Computed values

## Ca3Ga3SbSi2O14 in P321, (10-10) surface, ending in O over Ca, from the bulk band edges
r²SCAN results
electron affinity χ: 3.7 eV

## ZnInGaTe3S in P1, (001) surface, ending in half a plane of Ga over Te, from the bulk band edges
r²SCAN+rVV10 results
electron affinity χ: 4.3 eV

## tetragonal Ruddlesden-Popper Sr3Hf2O7 in I4/mmm, (001) surface, ending in O over Sr, from the bulk band edges
r²SCAN results
electron affinity χ: 0.3 eV

## NaNd3GeS7 in No. 173, (11-20) face, outermost layer Nd, subsurface S, from the bulk band edges
HSE results
remark: 4f levels left out
electron affinity χ: 2.2 eV

## AgBS2 in No. 161, (11-20) face, outermost layer Ag, subsurface AgS, from the bulk band edges
r²SCAN results
electron affinity χ: 3.0 eV

## KSb2Se4 in No. 2, (001) face, outermost layer Sb, subsurface Se, from the bulk band edges
HSE results
electron affinity χ: 3.3 eV

## Cd3Se2S in No. 9, (010) face, outermost layer Cd2Se2, subsurface Cd2SeS, from the bulk band edges
HSE results
electron affinity χ: 4.7 eV

## CaRuO4 in No. 60, (111) face, outermost layer a half layer of O, subsurface O, a half layer of O and 2 O, from the bulk band edges
r²SCAN results
electron affinity χ: 5.4 eV

## Cu2MgSnTe4 in No. 82, (001) face, outermost layer a half layer of CuSn, subsurface 2 Te, from the bulk band edges
HSE results
electron affinity χ: 4.7 eV

## BaMgNiF6 in No. 163, (10-11) face, outermost layer F, subsurface Ni and F, from the bulk band edges
HSE results
electron affinity χ: 1.5 eV

## Cs3LaBr6 in C2/c, (100) surface, ending in 1.5 Cs (out of 2 Cs) over 2 Br, from the bulk band edges
HSE results
electron affinity χ: 0.6 eV

## HfZrO4 (hafnium zirconate) in No. 109, (101) face, outermost layer 2 O, subsurface 2 O and HfZr3, from the bulk band edges
r²SCAN results
electron affinity χ: 2.7 eV

## InTaO4 in Pnc2, (010) surface, ending in O over O, from the bulk band edges
HSE results
electron affinity χ: 4.9 eV

## HfSi2O6 in C2/c, (100) surface, ending in 2 O over Si and O, from the bulk band edges
r²SCAN results
electron affinity χ: 2.6 eV

## AgCd2AlO4 in No. 121, (001) face, outermost layer a half layer of Cd, subsurface 2 O, from the bulk band edges
HSE results
electron affinity χ: 4.3 eV

## La2NCl3 in No. 72, (110) face, outermost layer a half layer of Cl, subsurface Cl, from the bulk band edges
r²SCAN results
electron affinity χ: 2.4 eV